Calculated properties

| crystal | symmetry | case | functional | result | measured |
|---|---|---|---|---|---|
| titanium monosilicide | Cmcm, orthorhombic | - | rMS-RPBEl | density of states within about 0.2 eV of the Fermi level 0.360 states/eV per atom; mean Fermi velocity 3.360 10⁵ m/s | - |
| cobalt monosilicide | Pnma, orthorhombic | +2.4% (001) biaxial strain | r2SCAN | density of states within about 0.2 eV of the Fermi level 0.613 states/eV per atom; energy relative to the unstrained cell 14.54 meV/atom; mean in-plane stress, positive in tension 8.152 GPa | - |
| Sc3Pd2Ni | P4/mmm | -2% uniaxial strain along [110] | LDA | density of states within about 0.2 eV of the Fermi level 0.638 states/eV per atom; uniaxial stress, positive in tension -2.555 GPa | - |
| Sc2TeS | P63/mmc, hexagonal | -2.4% (0001) biaxial strain | OFR2 | density of states within about 0.2 eV of the Fermi level 0.306 states/eV per atom; energy relative to the unstrained cell 11.13 meV/atom; mean in-plane stress, positive in tension -3.626 GPa | - |
| intermetallic Zr3Ga | Pm-3n, cubic | lattice fixed to that of Ti3Ga | PBEsol | density of states within about 0.2 eV of the Fermi level 0.958 states/eV per atom | - |
| intermetallic AuPt3 | Pmmm, orthorhombic | - | LDA | density of states within about 0.2 eV of the Fermi level 1.421 states/eV per atom; mean Fermi velocity 3.136 10⁵ m/s | - |
| titanium zirconium molybdenum nitride Ti2ZrMoN4 | P-6m2, hexagonal | - | OFR2 | density of states within about 0.2 eV of the Fermi level 0.779 states/eV per atom | - |
| RuPb4P4 | P1 | - | r2SCAN | density of states within about 0.2 eV of the Fermi level 0.185 states/eV per atom | - |
| CsCl-type ZnMn | - | - | vdW-DF | density of states within about 0.2 eV of the Fermi level 0.620 states/eV per atom; mean Fermi velocity 3.371 10⁵ m/s; spin polarisation near the Fermi level -8.33 %; largest spin moment on one atom 3.131 μB | Mn0.50Zn0.50 (alloy, β1, CsCl type, Pm-3m): ordered moment = 3.4 μB (for Mn, canted, total Mn moment, neutron diffraction) |
| CaYSbS | R3m | - | LDA+SOC | density of states within about 0.2 eV of the Fermi level 0.117 states/eV per atom | - |
| potassium cobalt telluride KCoTe2 | R3m, rhombohedral | lattice fixed to that of KCoSe2 | r2SCAN | density of states within about 0.2 eV of the Fermi level 0.256 states/eV per atom; mean Fermi velocity 2.198 10⁵ m/s | - |
| intermetallic MgPt2 | P-62m, hexagonal | - | PBEsol | density of states within about 0.2 eV of the Fermi level 0.445 states/eV per atom; Drude plasma energy (mean over directions) 5.369 eV; Drude plasma energy (in the basal plane) 5.718 eV; Drude plasma energy (along c) 4.592 eV; resistivity times mean free path, ρλ (mean over directions) 10.90 10⁻¹⁶ Ω m²; resistivity times mean free path, ρλ (in the basal plane) 9.844 10⁻¹⁶ Ω m² | - |
| Ag4IrCu | I422 | on the lattice of Mg4IrCu | rev-vdW-DF2 | density of states within about 0.2 eV of the Fermi level 0.504 states/eV per atom | - |
| Cu2PS4 | I-42m, tetragonal | - | mBEEF | density of states within about 0.2 eV of the Fermi level 0.970 states/eV per atom | - |
| cobalt aluminum germanide Co5Al4Ge | P4/mmm, tetragonal | - | r2SCAN+SOC | density of states within about 0.2 eV of the Fermi level 0.339 states/eV per atom; largest spin moment on one atom 0.740 μB; largest orbital moment on one atom, in size 0.016 μB | - |
| gallium aluminum phosphide GaAl2P3 | Immm, orthorhombic | lattice fixed to that of GaAl2As3 | rSCAN | density of states within about 0.2 eV of the Fermi level 0.476 states/eV per atom | - |